Calculated properties

* Mg2Cu3Ga [P63/mmc], Sn substituting for Ga, 16.7% Sn: r2SCAN density of states N(E) averaged over approximately EF ± 0.4 eV 0.248 states/eV per atom
* InSn3Bi [P21/m, monoclinic], (010) slab, d_slab = 8.0 Å: r2SCAN (remark: doubtful: it includes the strain energy of another functional's geometry) surface energy 0.22 J m-2